First-principles data

lead titanium tin oxide (Pb$_2$TiSnO$_6$) (I4/m) was studied in LDA (remark: doubtful), where its hole effective mass m$_h$* harmonically averaged over directions equals 0.583 m_0.
α-Ga4GeO8 (C2/m) (+6.75% shear strain between [010] and [001]) was studied in r2SCAN, where its hole effective mass m$_h$* harmonically averaged over directions equals 3.103 m_0, its strain energy E$_s$ equals 14.05 meV/atom and its σ$_{shear}$ equals 5.985 GPa.
BiAlO3 (R3m) was studied in TPSS, where its hole effective mass m$_h$* harmonically averaged over directions equals 1.388 m_0.
Within PBE, lead scandium tantalum oxide (Pb$_2$ScTaO$_6$) (Amm2) is found to have a hole effective mass m$_h$* harmonically averaged over directions of 0.630 m_0.
lead zirconium titanium oxide (Pb$_3$ZrTi$_2$O$_9$) (Cmmm) was studied in PBEsol (remark: doubtful), where its hole effective mass m$_h$* harmonically averaged over directions equals 0.464 m_0.
K2IBr (P4/mmm) was studied in LDA, where its hole effective mass m$_h$* harmonically averaged over directions equals 1.191 m_0.
Within revPBE, LiBiZr2O6 (P4/mmm) (remark: doubtful) is found to have a hole effective mass m$_h$* harmonically averaged over directions of 1.715 m_0.
Rb$_4$HCl$_3$ (Imma) was studied in PBEsol, where its hole effective mass m$_h$* harmonically averaged over directions equals 2.485 m_0 and its energy difference ΔE with respect to the P4/mmm ordered configuration equals -1.787 meV/atom.